transition-state theory on optB88-vdW//r2SCAN+rVV10 (no better than guessing on published processes) predicts that the initial uptake of (ethylcyclopentadienyl)(pyrrolyl)ruthenium with no inhibitor on adsorbate-free C54-TiSi2(001) with respect to amorphous SiO2 with 4.1 surface OH groups/nm² (precursor gas at 10 Pa) (remark: r2SCAN+rVV10 missed its lab check on sticking probabilities; first steps on ideal surfaces, not a film's selectivity; one patch of a glass that a learned potential made; the limits are for a further step that takes 1 s or no time; the slab has a lower form; this approach missed its lab check on selectivity; uptake on SiO2 is rough; uptake on TiSi2(001) may be too high) has a lower-bound estimate of the decadic logarithm of the uptake-rate ratio of TiSi2(001) to SiO2 at 250 °C of 0.0 and an upper bound on log10(r_TiSi2(001)/r_SiO2) at 250 °C of 2.4.